Mg4Ir7Ge6 (space group Im-3m) by r2SCAN => E_f -0.48 eV atom⁻¹
Gd3GaS6 (space group Cmc21) by r2SCAN => E_f -1.99 eV atom⁻¹
Zr6FeAl2 (space group P-62m) by r2SCAN => E_f -0.27 eV atom⁻¹
CuS2Cl (space group P21/c) by r2SCAN+rVV10 => E_f -0.39 eV atom⁻¹
C13H14ClNO2S2 (space group P21) by r2SCAN+rVV10 => E_f -0.16 eV atom⁻¹
Co5Al (space group Cmmm) by r2SCAN => E_f -0.15 eV atom⁻¹
La5YIn4 (space group P4/mmm) by r2SCAN => E_f -0.50 eV atom⁻¹
Sc12Ni6Sn (space group Im-3) by r2SCAN => E_f -0.42 eV atom⁻¹
KVO2(IO3)2·H2O (space group P212121) by r2SCAN => E_f -1.19 eV atom⁻¹
LiBiCdF6 (space group P-31c) by r2SCAN => E_f -2.64 eV atom⁻¹
HfSnBr6 (space group P-31c) by r2SCAN+rVV10 => E_f -1.30 eV atom⁻¹
CeTh2PuS4 (space group P2/m) by r2SCAN => E_f -2.15 eV atom⁻¹
CaAc2H8 (space group Immm) by r2SCAN => E_f -0.67 eV atom⁻¹
ThRuH6 (space group R-3m) by r2SCAN => E_f -0.47 eV atom⁻¹
C8H6Br3NO (space group Pca21) by r2SCAN+rVV10 => E_f -0.07 eV atom⁻¹
YZrAu4Zn2 (space group P4/mmm) by r2SCAN => E_f -0.58 eV atom⁻¹